Simulation summary

[r2SCAN] MnGa (010) surface in No. 62: workfunction = 4.31 eV
[r2SCAN] Y₂Pd₅Si₂ (102) surface in No. 123: workfunction = 4.12 eV
[r²SCAN+rVV10] Hf₂Zr₄AgHg (021) surface in No. 47: workfunction = 3.82 eV
[r²SCAN+rVV10] Sr₂BiO₄ (011) surface in No. 55: workfunction = 3.60 eV
[r²SCAN+rVV10] Nb₂C (0001) surface in No. 164: workfunction = 4.72 eV
[r2SCAN] Ru₂TiSb (112) surface in No. 139: workfunction = 4.19 eV
[r²SCAN+rVV10] HfTe4 in P4/mcc, (110) surface: workfunction = 4.54 eV
[r²SCAN+rVV10] Tl₂Zr₄Te₅ (0001) surface in No. 194: workfunction = 2.88 eV